{"formula": "Ge1 Hf1 Ti1", "sg": "P4/nmm", "case": "neutral antisite Ti on the Ge sublattice (TiGe), 24 atoms per supercell", "xc": "r2SCAN", "mean outward relaxation of the nearest neighbours around the defect [angstrom]": 0.009, "largest displacement of a host atom [angstrom]": 0.052}
{"formula": "(110)-oriented Sn4 Sr1 surface", "sg": "Cmcm", "case": "13.7 Å thick", "xc": "r2SCAN", "DOS near EF (about ±0.2 eV) [states/eV per atom]": 0.456}
{"formula": "CrB-type NiB", "xc": "r²SCAN+SOC", "DOS near EF (about ±0.4 eV) [states/eV per atom]": 0.289}
{"formula": "Mn4 Nb5 W1", "sg": "P4/mmm", "xc": "HSE06", "remark": "doubtful: it includes the strain energy of another functional's geometry", "formation enthalpy [eV atom⁻¹]": 0.45}